Computed values

Task: estimate the MACE-MPA-0 (machine-learned potential) result for Ru2Ga3 (#139) (uniaxial strain ∥ [100]: -0.75%).
Answer: strain energy Es 0.476 meV/atom and uniaxial stress (+ tensile, − compressive) -1.446 GPa

Task: estimate the DFT (PBEsol) result for Ga2O3 (#160) (-1.5% (0001) biaxial strain).
Answer: strain energy Es 7.432 meV/atom and average in-plane stress (σxx + σyy)/2 (tensile > 0) -7.683 GPa

Task: estimate the r2SCAN meta-GGA result for BN (F-43m) (-2.4% uniaxial strain along [001]).
Answer: strain energy Es 8.283 meV/atom and uniaxial stress (+ tensile, − compressive) -18.12 GPa

Task: estimate the r2SCAN+rVV10 result for Ge3Si6C (#8) (uniaxial strain ∥ [001]: -1.5%).
Answer: strain energy Es 2.797 meV/atom and uniaxial stress (+ tensile, − compressive) -3.203 GPa

Q: What does PET-OMAD-S (machine-learned potential) give for rhombohedral Al4C3 (+2% (10-10) biaxial strain, out-of-plane dimension fixed)?
A: The strain energy Es is 10.67 meV/atom and the average in-plane stress (σxx + σyy)/2 (tensile > 0) is 7.130 GPa.

Task: estimate the r2SCAN meta-GGA result for SrRu2O6 (#162) (-1.5% (0001) biaxial strain).
Answer: strain energy Es 5.054 meV/atom and average in-plane stress (σxx + σyy)/2 (tensile > 0) -3.755 GPa

Task: estimate the WC result for antifluorite K2Te (uniaxial strain ∥ [001]: +3%).
Answer: strain energy Es 2.479 meV/atom and uniaxial stress (+ tensile, − compressive) 0.607 GPa

Task: estimate the rVV10 result for Zr3SSe5 (#156) (+2% (0001) biaxial strain, out-of-plane dimension fixed).
Answer: strain energy Es 8.312 meV/atom and average in-plane stress (σxx + σyy)/2 (tensile > 0) 2.498 GPa

Task: estimate the PET-MAD-S 1.6 (machine-learned potential) result for Zr2N2Te (#194) (+2% (0001) biaxial strain, out-of-plane dimension fixed).
Answer: strain energy Es 12.93 meV/atom and average in-plane stress (σxx + σyy)/2 (tensile > 0) 5.932 GPa

Q: What does DFT-LDA give for CuAl (#221) (+0.8% (001) biaxial strain) (remark: doubtful: the k-mesh, or the interpolation on it, may be too coarse)?
A: The strain energy Es is -1.538 meV/atom and the average in-plane stress (σxx + σyy)/2 (tensile > 0) is -2.518 GPa.

Task: estimate the rigid-ion Morse (force field) result for CaAl2O4 (P21/m) (-0.8% biaxial strain in the (001) plane).
Answer: strain energy Es 1.588 meV/atom and average in-plane stress (σxx + σyy)/2 (tensile > 0) -3.133 GPa

Q: What does HSE06 hybrid DFT give for AlGaNP (#1) (uniaxial strain ∥ [100]: +2.25%)?
A: The strain energy Es is 3.971 meV/atom and the uniaxial stress (+ tensile, − compressive) is 3.716 GPa.

Task: estimate the PET-OMat-S (machine-learned potential) result for Mg2SiO4 (#164) (+0.5% (0001) biaxial strain).
Answer: strain energy Es 0.362 meV/atom and average in-plane stress (σxx + σyy)/2 (tensile > 0) 1.059 GPa

Task: estimate the MACE-MPA-0 (machine-learned potential) result for In2CuGa3O6 (#12) (+1.5% (001) biaxial strain).
Answer: strain energy Es 4.924 meV/atom and average in-plane stress (σxx + σyy)/2 (tensile > 0) 3.991 GPa

Q: What does DFT-LDA give for AgHS (Aem2) (-1.5% biaxial strain in the (100) plane) (remark: doubtful: it relaxed to a cell whose proportions differ from the given one's by over 8%)?
A: The strain energy Es is 0.382 meV/atom and the average in-plane stress (σxx + σyy)/2 (tensile > 0) is -0.265 GPa.

Q: What does PET-OMAD-S (machine-learned potential) give for YScAlN3 (#156) (+1.6% uniaxial deformation along [1-100], cell otherwise fixed)?
A: The strain energy Es is 3.097 meV/atom and the uniaxial stress (+ tensile, − compressive) is 5.466 GPa.

Task: estimate the r2SCAN meta-GGA result for HgZn2Te3 (#156) (+2.4% [1-100]/[11-20] shear strain).
Answer: strain energy Es 1.221 meV/atom and shear stress 0.529 GPa

Task: estimate the PET-OMat-S (machine-learned potential) result for AgCuGa2O4 (#187) (-3.6% (0001) biaxial strain, out-of-plane dimension fixed).
Answer: strain energy Es 31.20 meV/atom and average in-plane stress (σxx + σyy)/2 (tensile > 0) -12.68 GPa

Q: What does r2SCAN+D3(BJ) give for Sc3AsS2Se4 (#8) (uniaxial strain ∥ [010]: +1.5%)?
A: The strain energy Es is 1.645 meV/atom and the uniaxial stress (+ tensile, − compressive) is 1.539 GPa.

Task: estimate the r2SCAN+rVV10 result for K2NaInI4 (#10) (uniaxial strain ∥ [010]: +0.75%).
Answer: strain energy Es 0.087 meV/atom and uniaxial stress (+ tensile, − compressive) 0.092 GPa

Task: estimate the WC result for Sc4PSe3 (#221) (-2% (111) biaxial strain).
Answer: strain energy Es 7.175 meV/atom and average in-plane stress (σxx + σyy)/2 (tensile > 0) -2.916 GPa

Q: What does SevenNet-0 (machine-learned potential) give for CuHg2GaSe4 (#82) (+2.25% [110]/[001] shear strain)?
A: The strain energy Es is 0.803 meV/atom and the shear stress is 0.436 GPa.

Task: estimate the r2SCAN+rVV10 result for CsClF6 (R-3m) (+2% uniaxial strain along [11-20]).
Answer: strain energy Es 0.306 meV/atom and uniaxial stress (+ tensile, − compressive) 0.284 GPa

Q: What does WC give for cubic Ca2Si (+4.5% uniaxial deformation along [001], cell otherwise fixed)?
A: The strain energy Es is 15.29 meV/atom and the uniaxial stress (+ tensile, − compressive) is 3.596 GPa.